DFT results

SiB3 in Imma, No. 74 by RPBE//rev-vdW-DF2 (remark: not checked against measurements) → E_form 0.0 eV per atom
bare (01-12) surface of α-Fe2O3, reaction Fe* + AlCl3(g) → [1 Al in Fe's place]* + FeCl3(g) at a top Fe atom (originally bonded to 5 O), surface unit cell of 1.35 nm² by HSE06-D3(BJ)//r²SCAN+rVV10 (remark: not checked against measurements) → reaction energy of the conversion -0.81 eV
polar orthorhombic (Pca21) ZrO2 with Sr on 3.12% of the cation sites and compensating vacancies on 1.56% of the O sites, (001) film at -1% biaxial strain, one quasi-random Zr31SrO63 cell by r²SCAN+rVV10 → effective CN of Sr 6.3, d_mean(Sr), bond length 2.436 angstrom, effective CN of Zr 6.7, d_mean(Zr), bond length 2.136 angstrom, effective CN of O 3.4, d_mean(O), bond length 2.136 angstrom
the gas-phase dissociative electron attachment e⁻ + SiBr2 → SiBr + Br⁻ by B2GP-PLYP-D3(BJ)//ωB97X-D3(BJ) (remark: not checked against measurements) → thermodynamic energy threshold E_thr at 0 K 0.42 eV
dissociation of adsorbed Mo(CH2CHCH2)2 into adsorbed Mo(CH2CHCH2)(CH2CHCH) and H on Mo(110) by rev-vdW-DF2 (remark: this method puts whole depositions too far uphill) → reaction energy at infinite separation of the adsorbed species -0.03 eV
alpha-quartz SiO2 in P3221, C on Si's site next to N on O's site, charge 0, C1 symmetry, local vibrational mode: the 2nd highest of 4, mainly a stretch of O-C, in a phonon gap by HSE06 at r²SCAN's lattice (remark: its lab check passed, but had no case like this) → vibrational frequency in the harmonic approximation 1033 cm^-1
β-Si3N4(0001) with 6.0 NH2 and 6.0 NH per nm², reaction N-H* + AlCl3 → N-AlCl2* + HCl (first ligand exchange), 1.50 nm² cell by r²SCAN+rVV10 (remark: the saddle may be that of another motion) → ZPE correction to the activation barrier, relative to the adsorbed state -0.12 eV, zero-point energy correction to the transition-state energy relative to the separated reactants -0.09 eV
adsorbate-free Y2O3(111) (bixbyite), reaction YCl3* + NH3(g) → YCl3(NH3)* at a top Y atom (originally bonded to 5 O), surface unit cell of 1.94 nm² by HSE06-D3(BJ)//r²SCAN+rVV10 (remark: not checked against measurements; a state may be metastable) → ligand uptake energy (negative = exothermic) 0.10 eV